half-Heusler TiIrAs(110) surface in F-43m, t_film = 10.4 Å
functional: DFT (r2SCAN)
surface energy per unit area: 1.90 J/m²

Co2PtSi2(100) surface in P4/mbm, t_film = 6.6 Å
functional: MACE-MPA-0 (machine-learned potential)
surface energy per unit area: 1.65 J/m²

Hf3IrAl3Si2 in P-62m, (10-10) surface, 22.7 Å film
functional: optB88-vdW
remark: doubtful: it includes the strain energy of another functional's geometry
surface energy per unit area: 1.53 J/m²

Ag8Al(100) surface in I4/mmm, t_film = 4.3 Å
functional: EAM (force field)
surface energy per unit area: 1.11 J/m²

Y5Bi4S(110) surface in I4/m, t_film = 20.4 Å
functional: DFT (PBEsol)
surface energy per unit area: 0.85 J/m²

PbTe2(100) surface in I4/mcm, t_film = 3.4 Å
functional: DFT (PBEsol)
surface energy per unit area: 0.41 J/m²

MoCr(110) surface in Fd-3m, t_film = 8.5 Å
functional: PET-OMat-S+D3(BJ) (machine-learned potential)
surface energy per unit area: 3.67 J/m²

Mg3Pd2Ag3(10-10) surface in P-62m, t_film = 12.6 Å
functional: mBEEF
remark: doubtful: it includes the strain energy of another functional's geometry
surface energy per unit area: 1.18 J/m²

Ca2Pd2Bi(100) surface in P4/mbm, t_film = 11.6 Å
functional: DFT (PBEsol)
surface energy per unit area: 0.89 J/m²

Sc2RuGeSi in C2/m, (010) surface, 4.0 Å film
functional: HISS
remark: doubtful: it includes the strain energy of another functional's geometry
surface energy per unit area: 2.15 J/m²

AgCu2Al(001) surface in Pmmn, t_film = 14.0 Å
functional: EAM (force field)
surface energy per unit area: 1.21 J/m²

Nb2Ru3In(110) surface in P4/mmm, t_film = 9.0 Å
functional: PET-OMAD-S (machine-learned potential)
surface energy per unit area: 1.84 J/m²